Compound; Case; Method; Result
initial intermediate of Ga-P bond oxidation by H₂O₂ in the GaP cluster GaCl₂(H₂O)-PH₂ in water; "3 further explicit waters, etchant at 1 mol/L, multistep oxidation; at this point: with the bond whole and no new group other than water on the metal"; ωB97M-V/SMD//B3LYP-D4; "Ga(central)–P(leaving) Wiberg index 0.48; partial charge on the central Ga from IAO population analysis 0.91 e; q_IAO(leaving P) 0.24 e"
the third transition state in the aqueous cleavage of the Ga-P bond of Ga(OH)2(H2O)-PH2 (a cluster model of GaP) by H3PO4; "1 further explicit water, etchant at 1 mol/L, a path on which the metal first binds the new group; at this point: Ga-P breaks"; ωB97M-V/SMD//B3LYP-D4; "Ga(central)–P(leaving) Wiberg index 0.17; partial charge on the central Ga from IAO population analysis 1.34 e; q_IAO(leaving P) 0.11 e"
first activated complex in the wet oxidation of the Ga-P bond of GaP cluster Ga(OH)₂(H₂O)-PH₂ by H₂O₂ in aqueous solution; "3 further explicit waters, etchant at 1 mol/L, multistep oxidation; at this point: Ga-O forms and 2 H transfers"; ωB97M-V/SMD//B3LYP-D4; "Ga(central)–P(leaving) Wiberg index 0.93; partial charge on the central Ga from IAO population analysis 1.06 e; q_IAO(leaving P) -0.23 e; Ga-O Wiberg bond order (forming bond) 0.36"
second intermediate in the aqueous oxidation of the Ga-P bond of Ga(OH)₂(H₂O)-PH₂ (a cluster model of GaP) by H₂O₂; "4 further explicit waters, etchant at 1 mol/L, multistep oxidation; at this point: with the bond whole and a new group other than water on the metal"; ωB97M-V/SMD//B3LYP-D4; "Ga(central)–P(leaving) Wiberg index 0.46; partial charge on the central Ga from IAO population analysis 1.19 e; q_IAO(leaving P) 0.24 e"